Simulation summary

monoclinic Mg1 Se3 Zn2 (Cc), thallium substitutional on zinc; r²SCAN, against HSE06's band edges; depth of the donor charge transition level from the CBM 0.95 eV; acceptor ionization energy ΔE_A from the valence band edge 2.26 eV; deepest defect level measured from the nearest band edge 0.95 eV
AuAsN2 (I-42d); r2SCAN; mean atomic volume 13.0 A^3/atom
trigonal B8 Bi1 O24 Sb7 Sr24 (P-3m1); r2SCAN; r2SCAN high-frequency relative permittivity 4.78
rhombohedral strontium cerate (R-3); r2SCAN; volumetric mass density 5.45 g cm⁻³; ΔE vs. competing phases 51 meV atom⁻¹; cohesion energy 6.26 eV/atom [measured: SrCeO3 (perovskite, Pnma): density = 5.854 g/cm³ (from unit-cell volume)]